First-principles data

RPBE predicts that Pt on Ni's site in Ni2Si (space group Pnma) (the 4c Ni site whose nearest neighbor is Si at 2.32 Å) (remark: not checked against measurements) has a relative formation energy of Pt (most stable site = 0) under extreme Ni-rich conditions, at which a native defect forms at no energy cost of 0.00 eV, a relative formation energy of Pt (most stable site = 0) under extreme Si-rich conditions, at which a native defect forms at no energy cost of 0.00 eV and a relative formation energy of Pt (most stable site = 0) at chemical potentials midway between the two limits of 0.00 eV.